Simulation summary

[r²SCAN+rVV10] NbO2 (space group C2/m): volumetric mass density = 6.01 g/cm^3, cohesive energy (E_coh) = 6.96 eV per atom, D(EF) = 0.008 per eV per atom; vs measured: NbO2 (I41/a): density 5.9 g/cm³ (single crystal, 293 K); NbO2 (tetragonal, I41/a): cohesive energy 6.9272 eV per atom (0 K)
[r²SCAN+rVV10] InMo3Re3Se8 (space group R3): volumetric mass density = 8.39 g/cm^3, signed distance to the hull of all other phases (positive above) = 77 meV/atom, cohesive energy (E_coh) = 4.93 eV per atom
[r²SCAN] δ′-LiAl₃ (space group Pm-3m): volumetric mass density = 2.28 g/cm^3, signed distance to the hull of all other phases (positive above) = 12 meV/atom, cohesive energy (E_coh) = 3.17 eV per atom, D(EF) = 0.30 per eV per atom
[r²SCAN] ZnGeTeO₆ (space group P321): volumetric mass density = 6.34 g/cm^3, signed distance to the hull of all other phases (positive above) = -4 meV/atom, cohesive energy (E_coh) = 4.17 eV per atom
[r²SCAN] intermetallic Mg₂Au (space group P6₂22): volumetric mass density = 7.34 g/cm^3, signed distance to the hull of all other phases (positive above) = 105 meV/atom, cohesive energy (E_coh) = 2.69 eV per atom, D(EF) = 0.28 per eV per atom
[GGA-PBEsol] intermetallic HfZnGa₂ (space group I4/mmm): volumetric mass density = 9.82 g/cm^3, D(EF) = 0.29 per eV per atom
[GGA-PBEsol] intermetallic TcBe (space group Pmma): volumetric mass density = 7.91 g/cm^3, signed distance to the hull of all other phases (positive above) = 275 meV/atom, D(EF) = 0.63 per eV per atom
[r²SCAN+rVV10] NaW₂O₄I₄Cl (space group Cc): volumetric mass density = 5.56 g/cm^3, signed distance to the hull of all other phases (positive above) = 35 meV/atom, cohesive energy (E_coh) = 4.49 eV per atom, D(EF) = 0.07 per eV per atom
[r²SCAN+rVV10] Sc₄O₂S₃ (space group P6₃/mmc): volumetric mass density = 3.69 g/cm^3, signed distance to the hull of all other phases (positive above) = 34 meV/atom, cohesive energy (E_coh) = 6.33 eV per atom, D(EF) = 0.39 per eV per atom
[r²SCAN] TiTaO4 (space group Cmm2): volumetric mass density = 7.18 g/cm^3, signed distance to the hull of all other phases (positive above) = -8 meV/atom, cohesive energy (E_coh) = 7.15 eV per atom, D(EF) = 0.21 per eV per atom
[r²SCAN] zirconium molybdenum carbide Zr₂MoC₃ (space group Immm): volumetric mass density = 7.25 g/cm^3, signed distance to the hull of all other phases (positive above) = 107 meV/atom, cohesive energy (E_coh) = 7.26 eV per atom, D(EF) = 0.34 per eV per atom
[revTPSS] Ho₂Sc₃Se₂S₄ (space group C2/m): volumetric mass density = 5.40 g/cm^3, D(EF) = 0.43 per eV per atom
[r²SCAN+D4] aluminum bromide AlBr (space group Cmcm): volumetric mass density = 2.90 g/cm^3, signed distance to the hull of all other phases (positive above) = 249 meV/atom
[r²SCAN] intermetallic IrZnGa₂ (space group P4₂/mnm): volumetric mass density = 9.40 g/cm^3, signed distance to the hull of all other phases (positive above) = -40 meV/atom, cohesive energy (E_coh) = 3.99 eV per atom, D(EF) = 0.06 per eV per atom
[r²SCAN] molybdenum boride Mo₂B (space group I4/m): volumetric mass density = 9.23 g/cm^3, signed distance to the hull of all other phases (positive above) = 19 meV/atom, cohesive energy (E_coh) = 6.15 eV per atom, D(EF) = 0.67 per eV per atom; vs measured: Mo2B (tetragonal, I4/mcm): density 9.26 g/cm³
[r²SCAN] BF₃ (space group Pm-3m): volumetric mass density = 3.40 g/cm^3, signed distance to the hull of all other phases (positive above) = 911 meV/atom, cohesive energy (E_coh) = 4.29 eV per atom; vs measured: BF3 (phase not stated): density 1.87 g/cm³ (143 K, solid, relative density)